Y₃Au₃Zn₈ [C2/m, no. 12] by DFT (r2SCAN) -> ρλ figure of merit along the worst transport axis 31.3 ×10⁻¹⁶ Ω m²
MgTi₂Pd₈ [C2/m, no. 12] by DFT (r2SCAN) -> ρλ figure of merit along the worst transport axis 21.6 ×10⁻¹⁶ Ω m²